DFT results

Zn5Au2Co (I4/mmm, tetragonal), (100) surface plane, 3.9 Å thick film | r²SCAN | mean distance to the nearest neighbour: 2.511 Å | distance between the film's outermost nuclei: 2.630 Å | shortest distance between two atoms: 2.374 Å
CuCo2Ru (R3m, rhombohedral) | PBEsol+DMFT | largest lasting moment of a d shell in the paramagnet: 1.052 μB | largest instantaneous moment of a d shell: 1.712 μB
TaHf2SSe5, v_Se^× defect (site 1 of 5) in a sheet, supercell size: 27 atoms | r²SCAN | work function: 4.94 eV
6H-BaRuO3 (P63/mmc), Y substituting for Ba (site 1 of 2), 1 in 6 | r²SCAN+rVV10 | density of states within about 0.4 eV of the Fermi level: 0.597 states/eV per atom
Cu3Au2Pt (C2/m, monoclinic) | r²SCAN+D3(BJ)-ATM | density of states within about 0.4 eV of the Fermi level: 0.285 states/eV per atom
Mg2TeO5 (C2/c, monoclinic), Mg_Te^× defect, supercell size: 48 atoms | revPBE0 | calculated widest gap near the Fermi level: 3.430 eV | calculated gap between filled and empty levels: 3.430 eV | net spin moment of the cell: 4 μB | largest spin moment on one atom: 0.842 μB
CuAg4Mg5 (P4/mmm, tetragonal), v_Mg^× defect (site 1 of 3), supercell size: 40 atoms | BEEF-vdW | density of states within about 0.4 eV of the Fermi level: 0.305 states/eV per atom
InPt7 (Fm-3m, cubic), Pb_In defect, 1 out of 4 | r²SCAN | substitution energy: 1.38 eV
Ag5Au6Ge (C2/m, monoclinic), (010) surface plane, 8.6 Å thick film | PBEsol | density of states within about 0.2 eV of the Fermi level: 0.329 states/eV per atom
Zr3S (I-4, tetragonal), (110) surface plane, 15.2 Å thick film | mBEEF (remark: doubtful: it includes the strain energy of another functional's geometry) | surface energy: 1.44 J/m²
Ga2IrTi5 (I4/mmm, tetragonal) | r²SCAN+SOC | density of states within about 0.4 eV of the Fermi level: 0.775 states/eV per atom
LaZrPd2Sb2 (P-3m1), (10-10) surface, 7.9 Å film | r²SCAN+SOC | work function: 4.32 eV